Computed values

Y2WO6 (P212121), self-trapped hole / DFT (r2SCAN) / stabilisation energy of the self-trapped state 1.03 eV / height of the level above the top of the valence band 2.38 eV / lattice deformation energy 1.35 eV / activation energy for hopping 0.34 eV